Computed values

## NbRuCu4 [F-43m], palladium at the ruthenium position (Pd_Ru), doped with 25% palladium
HSE06 results
electronic DOS in a window of about ±0.4 eV centered on the Fermi energy: 0.383 states/eV per atom

## TaW2Mo2 (0001) [R-3m], 13.7 Å thick
vdW-DF-cx results
electronic DOS in a window of about ±0.2 eV centered on the Fermi energy: 0.766 states/eV per atom

## VCo2Ni3 [Cm]
PBEsol results
remark: doubtful
electronic DOS in a window of about ±0.4 eV centered on the Fermi energy: 1.215 states/eV per atom
spin polarisation of the electronic states near the Fermi level: -33.97 %
highest spin moment of any atom: 1.081 μB
VNi5–VCo5 mixing energy (C2/m endmembers as reference): 26.84 meV per atom

## Cs2MnCl4 [C2/m]
r²SCAN results
highest spin moment of any atom: 4.470 μB
measured: Cs2MnCl4 (α (low-temperature, K2NiF4 type), I4/mmm): ordered moment = 4.9 μB (for Mn, 4.2 K, neutron diffraction)

## Ca2LaAg2Al7 [R-3m]
r2SCAN+rVV10 results
remark: doubtful: it includes the strain energy of another functional's geometry
ΔEf: -0.4 eV atom⁻¹

## TlGeSbBr6 (11-20) [P312], 14.3 Å thick
PBEsol results
ionization potential (IP): 5.9 eV

## rock-salt TiN [Fm-3m]
TPSS results
electronic DOS in a window of about ±0.4 eV centered on the Fermi energy: 0.411 states/eV per atom

## Ti4FeZn (101) [P4/mmm], 11.3 Å thick
HSE06 results
calculated E_gap: 0.0 eV

## BeHgS2 [I-42d], (110) surface, 3.8 Å film
WC results
calculated lowest direct bandgap: 2.513 eV

## YPt2Cu [P4/mmm], iron at the platinum position (Fe_Pt), 1 of 16 replaced
PBEsol results
electronic DOS in a window of about ±0.4 eV centered on the Fermi energy: 0.261 states/eV per atom
spin polarisation of the electronic states near the Fermi level: -40.07 %
total spin moment per cell: 1.301 μB
highest spin moment of any atom: 1.863 μB

## Sr2AlGeP (010) [P21/m], 8.5 Å thick
HSE06 results
calculated lowest direct bandgap: 0.608 eV

## TaCr3S8 [R-3m], neutral chromium self-interstitial (Cr_i), 24-atom supercell, referenced to the pure elements
BEEF-vdW results
remark: doubtful: it includes the strain energy of another functional's geometry
formation enthalpy: -1.6 eV

## AgCuAl2Se4 [Amm2]
B1WC results
cell volume per atom: 23 Å³ per atom

## Cd5Hg3Se4Te4 [Pm], Ga substituting for Hg (site 1 of 3), 1 in 6
LDA results
remark: doubtful: it includes the strain energy of another functional's geometry
ΔE_sub: 0.0 eV

## SnPt3Te8 [P-3m1]
MACE-MPA-0 (machine-learned potential) results
elastic Debye temperature θD: 186.4 K

## Mn2Hg5 [P4/mbm]
PBEsol results
magnetic moment: 1.1 Bohr magnetons per atom

## CaZr4Zn5 [P4/mmm]
r²SCAN results
cell volume per atom: 19 Å³ per atom

## YNi2Al2 [I4/mmm], neutral aluminum self-interstitial (Al_i), 30-atom supercell, referenced to the pure elements
PBEsol results
formation enthalpy: 2.0 eV

## YCuSTe [P21/c], (010) surface, 11.0 Å film
r2SCAN+rVV10 results
ionization potential (IP): 5.3 eV

## PtNiAl3 [P3m1]
WC results
electronic DOS in a window of about ±0.4 eV centered on the Fermi energy: 0.238 states/eV per atom

## Rh5Pt2 [I4/mmm], neutral rhodium monovacancy (V_Rh) (site 2 of 3), in the rhodium-rich limit, using a cell of 35 atoms
PBEsol results
formation enthalpy: 1.5 eV

## Hf8C5N3 [R-3m], neutral carbon monovacancy (V_C) (site 2 of 3), 32-atom supercell, referenced to the pure elements
PBEsol results
formation enthalpy: 1.7 eV

## Pt3Cu4 [I4/mmm]
r2SCAN+SOC results
electronic DOS in a window of about ±0.2 eV centered on the Fermi energy: 0.534 states/eV per atom

## Hf6TiN7 [I4/mmm], zirconium at the hafnium position (Zr_Hf) (site 1 of 3), doped with 16.7% zirconium
r²SCAN results
remark: doubtful
unit cell dimension c: 31.55 Å

## PtAg8 [I4/mmm]
r²SCAN results
crystal density: 11.50 g/cm3
mean nearest-neighbour distance: 2.854 Å
lattice parameter a: 8.625 Å
unit cell dimension c: 4.107 Å
avg. distance from Ag to its 12 NNs: 2.887 Å

## Tl2WCl4Br2 (001) [C2/m], 11.4 Å thick
HSE06 results
remark: doubtful
electron affinity: 4.6 eV

## Ca2Zn3Ge [Pmc21], (110) surface, 7.6 Å film
PBEsol results
calculated E_gap: 0.0 eV

## Mg3AlB8 [P6/mmm], neutral hydrogen interstitial defect (H_i), 48-atom simulation cell
PBEsol+D3 results
electronic DOS in a window of about ±0.4 eV centered on the Fermi energy: 0.168 states/eV per atom

## SiGe2N4 (010) [P21/m], 4.5 Å thick
PBEsol results
γ_surf: 2.5 J/m²

## Ni3Cu4 (001) [C2/m], 5.2 Å thick
PBEsol results
electron work function: 4.6 eV

## BaAgTeF [P4/nmm], Li substituting for Ag, 1 in 8
r²SCAN results
ΔE_sub: -1.6 eV

## Ti3InO [Cmcm], neutral titanium monovacancy (V_Ti) (15-fold site), 30-atom supercell, referenced to the pure elements
r²SCAN results
formation enthalpy: 1.9 eV